DFT results

[RPBE] CaCdNi5Zn5 [P3m1] (remark: doubtful: the cell and its end members may not have kept one structure): energy of mixing ΔE_mix (reference states: Ca2Ni5Zn5 and Cd2Ni5Zn5, both in space group P-3m1) = 4.865 meV atom⁻¹